DFT results

harmonic transition-state theory on RPBE//rev-vdW-DF2 run on the reaction Si2H6* → SiH3SiH2* + H* on Si-terminated tetragonal WSi2(112) precovered with 14.5 Si per nm², 1.24 nm² cell (remark: the surface itself rearranges; the layer rearranges into a lower form than its reference; an adsorbed state may be short-lived; the search may have missed a lower arrangement of the layer) finished: log10 of the forward rate constant in s⁻¹ at 200 °C = 6.9, log10 of the forward rate constant in s⁻¹ at 300 °C = 7.7, log10 of the forward rate constant in s⁻¹ at 400 °C = 8.2
harmonic transition-state theory on rev-vdW-DF2 run on the reaction AlI3* → AlI2* + I* on Al/Sc-terminated Al3Sc(111) precovered with 3.0 (Cp) per nm², 2.03 nm² cell (remark: this method missed its lab check on clean surfaces' barriers; an adsorbed state may be short-lived; may include a further rebuilding of the surface; may be too fast, as any rise to the separated fragments isn't counted) finished: log10 of the forward rate constant in s⁻¹ at 200 °C = 7.3, log10 of the forward rate constant in s⁻¹ at 300 °C = 8.3, log10 of the forward rate constant in s⁻¹ at 400 °C = 8.9
harmonic transition-state theory on optB88-vdW//rev-vdW-DF2 run on decomposition of *AlH(CH3)2 to *AlH(CH3) and *CH3 over Al-terminated θ-CuAl2(001) already covered by 9.6 Cl adatoms per nm², periodic surface cell of 1.46 square nanometres (remark: the same calculation in rev-vdW-DF2 missed its lab check on clean surfaces' barriers; the surface itself rearranges; the layer rearranges into a higher form than its reference, and a lower one may exist; the layer has a lower arrangement that the search missed; the barrier may be too high, as the path starts above the reactants' lowest state; may include a further rebuilding of the surface) finished: log10 of the forward rate constant in s⁻¹ at 200 °C = -3.5, log10 of the forward rate constant in s⁻¹ at 300 °C = -1.0, log10 of the forward rate constant in s⁻¹ at 400 °C = 0.8
harmonic transition-state theory on rev-vdW-DF2 run on the reaction Ir(cod)(Cp)* + O* → Ir(cyclo[CCH2CH2CHCHCH2CH2CH])(Cp)* + OH* on Ir(211) precovered with 7.7 O per nm², 1.82 nm² cell, cod: 1,5-cyclooctadiene (remark: this method missed its lab check on clean surfaces' barriers; may be too fast, as any rise to the separated fragments isn't counted) finished: log10 of the forward rate constant in s⁻¹ at 200 °C, per site at unit coverages = 4.4, log10 of the forward rate constant in s⁻¹ at 300 °C, per site at unit coverages = 5.9, log10 of the forward rate constant in s⁻¹ at 400 °C, per site at unit coverages = 7.1
harmonic transition-state theory on r2SCAN+rVV10//rev-vdW-DF2 run on hydrogen transfer from cyclo[C(CHCH2)CHCHCHCH]* to the Ni/Si-terminated NiSi(010) surface (axes b < a < c), giving cyclo[C(CHCH)CHCHCHCH]* + H* (remark: the same calculation in rev-vdW-DF2 missed its lab check on barriers) finished: log10 of the forward rate constant in s⁻¹ at 200 °C = -3.8, log10 of the forward rate constant in s⁻¹ at 300 °C = -0.9, log10 of the forward rate constant in s⁻¹ at 400 °C = 1.2, log10 of the reverse rate coefficient in s⁻¹ per surface site at 300 °C, for unit coverages of the reacting species = 1.9
harmonic transition-state theory on r2SCAN+rVV10//rev-vdW-DF2 run on reaction Al(Me-amd)I* → AlI* + Me-amd* on Al-terminated Ni2Al3(10-11), Me-amd: N,N'-dimethylacetamidinate (remark: the same calculation in rev-vdW-DF2 missed its lab check on barriers) finished: log10 of the forward rate constant in s⁻¹ at 200 °C = 4.7, log10 of the forward rate constant in s⁻¹ at 300 °C = 6.3, log10 of the forward rate constant in s⁻¹ at 400 °C = 7.5, log10 of the reverse rate coefficient in s⁻¹ per surface site at 300 °C, for unit coverages of the reacting species = 5.2
harmonic transition-state theory on RPBE//rev-vdW-DF2 run on formation of SiH3SiH2* and SiH3* from Si3H8* on the Si-terminated (10-12) face of NbSi2 precoated with silicon at 13.7 at./nm², periodic surface cell of 1.53 square nanometres (remark: the layer has a lower arrangement that the search missed; the reactant is unbound in this method, so this means little) finished: log10 of the forward rate constant in s⁻¹ at 200 °C = 0.6, log10 of the forward rate constant in s⁻¹ at 300 °C = 2.5, log10 of the forward rate constant in s⁻¹ at 400 °C = 3.9
harmonic transition-state theory on rev-vdW-DF2 run on H transfer from CH3CH2OH* to dmap*, giving Hdmap* and CH3CH2O*, on Cu(111), Hdmap: 1-dimethylamino-2-propanol, dmap: 1-dimethylamino-2-propoxide (remark: this method missed its lab check on barriers) finished: log10 of the forward rate constant in s⁻¹ at 200 °C, per site at unit coverages = 10.3, log10 of the forward rate constant in s⁻¹ at 300 °C, per site at unit coverages = 10.6, log10 of the forward rate constant in s⁻¹ at 400 °C, per site at unit coverages = 10.7, log10 of the reverse rate coefficient in s⁻¹ per surface site at 300 °C, for unit coverages of the reacting species = 12.0
harmonic transition-state theory on r2SCAN+rVV10//rev-vdW-DF2 run on splitting of surface-bound N2O into surface-bound NO and one N adatom on Mo(110) with C6H5C2H5 preadsorbed at an areal density of 1.7 nm⁻², 1.75 nm² cell, PhEt: ethylbenzene (remark: the same calculation in rev-vdW-DF2 missed its lab check on clean surfaces' barriers; it may split as it lands; the search may have missed a lower arrangement of the layer) finished: log10 of the forward rate constant in s⁻¹ at 200 °C = 7.2, log10 of the forward rate constant in s⁻¹ at 300 °C = 8.2, log10 of the forward rate constant in s⁻¹ at 400 °C = 9.0
harmonic transition-state theory on RPBE//rev-vdW-DF2 run on Si2Cl6* → 2 SiCl3* over Co–Si-terminated CoSi(100) bearing 3.4 PF3 per nm², periodic surface cell of 1.17 square nanometres (remark: the barrier may be far too high, as the path may not begin at the reactant's lowest pose; may be too fast, as any rise to the separated fragments isn't counted; further bonds break past the saddle; the reactant is unbound in this method, so this means little) finished: log10 of the forward rate constant in s⁻¹ at 200 °C = -14.8, log10 of the forward rate constant in s⁻¹ at 300 °C = -10.0, log10 of the forward rate constant in s⁻¹ at 400 °C = -6.6
harmonic transition-state theory on rev-vdW-DF2 run on CHCN(ads) → CH(ads) + CN(ads) on mixed-terminated (Hf/N) HfN(100) (remark: this method missed its lab check on barriers; the barrier may be too low, as DFT didn't follow the whole path) finished: log10 of the forward rate constant in s⁻¹ at 200 °C = -13.2, log10 of the forward rate constant in s⁻¹ at 300 °C = -8.6, log10 of the forward rate constant in s⁻¹ at 400 °C = -5.3, log10 of the reverse rate coefficient in s⁻¹ per surface site at 300 °C, for unit coverages of the reacting species = 2.3
harmonic transition-state theory on optB88-vdW//rev-vdW-DF2 run on HCHO* → CH2* + O* on Ru(0001) precovered with 1.3 hfac nm⁻², 1.59 nm² cell, hfac: hexafluoroacetylacetonate (remark: the same calculation in rev-vdW-DF2 missed its lab check on clean surfaces' barriers) finished: log10 of the forward rate constant in s⁻¹ at 200 °C = 4.0, log10 of the forward rate constant in s⁻¹ at 300 °C = 5.6, log10 of the forward rate constant in s⁻¹ at 400 °C = 6.8, log10 of the reverse rate coefficient in s⁻¹ per surface site at 300 °C, for unit coverages of the reacting species = -5.3